We ran HSE06 on B9C2N9 [#156] and found that its computed smallest direct gap is 7.47 eV. When Cu2GeO5 [P-1] is calculated with r²SCAN+rVV10, the crystallographic density Dx is 5.69 g/cm3, the decomposition energy (negative if stable) is 119 meV/atom and the cohesive energy per atom is 4.33 eV atom⁻¹. When cubic Ba2BiTaO6 is calculated with r²SCANh, the volume per atom is 15.8 Å^3/atom. When LiAgF4 [#12] is calculated with AFQMC on cohesion (with the RPA's size correction), the cohesive energy from auxiliary-field quantum Monte Carlo is 3.05 eV atom⁻¹ and the correlation fraction of the cohesive energy (E_coh^corr/E_coh) is 48 %. We ran r²SCAN+U on KPdCrF6 [#146] and found that its computed smallest direct gap is 2.15 eV. When LaZn3 [#63] is calculated with PBE, the enthalpy of formation is -0.34 eV atom⁻¹. When Cs4ZnAs2 [#166] is calculated with r²SCAN+rVV10, the volume per atom is 44.3 Å^3/atom. When Hg2TeSe [#154] is calculated with HSE06, the computed smallest direct gap is 1.08 eV.